With DFT (PBEsol), we obtain for orthorhombic AuZn3 (space group Pmm2) a bulk modulus B of 119 GPa.